First-principles data

According to DFT (PBEsol), S substituting for Ni at the coincidence interface of Si-terminated NiSi2(111) with Si-terminated 3C-SiC(111) (one solute atom per 1.13 nm², matched at 9:13 surface cells, rotated by 13.9°, SiC strained by 2.9% and 2.9%) (remark: not checked against measurements; an idealized interface, with no sites tried inside the SiC; the solute relaxes over 1 Å off that site) has a segregation energy from a substitutional site in bulk NiSi2 (negative if bound) (most stable site) of -1.71 eV.
According to DFT (r2SCAN), P replacing Si at the NiSi2(111)/α-quartz SiO2(0001) coincidence interface (Si-terminated NiSi2, O-terminated SiO2) (substitutional on Si (0.7 Å from the interface plane, one solute per 0.88 nm²), 7:4 commensurate cells, misorientation 19.1°, SiO2 strains 2.4% and 2.4%) (remark: not checked against measurements; an idealized interface, with no sites tried inside the SiO2; the partner has distorted) has a segregation energy from a substitutional site in bulk NiSi2 (negative if bound) of -1.07 eV.
According to DFT (PBEsol), substitutional Ru on Ni sites at the Σ11 (113)[1-10] symmetric tilt grain boundary of fluorite-type NiSi2 (solute coverage of one atom per 0.72 nm²) (remark: not checked against measurements) has a segregation energy from a substitutional site in bulk NiSi2 (negative if bound) (most stable site) of -0.17 eV.
At the DFT (r2SCAN) level, Sb incorporated on the Si sublattice where Si-terminated NiSi2(111) meets Ta-terminated WC-type TaN(0001) in a coincidence lattice (solute coverage 1 atom per 0.88 nm², 7:12 coincidence cell, 10.9° rotation, TaN strained -1% and -1%) (remark: not checked against measurements; an idealized interface, with no sites tried inside the TaN) shows a segregation energy from a substitutional site in bulk NiSi2 (negative if bound) (most stable site) of -0.85 eV.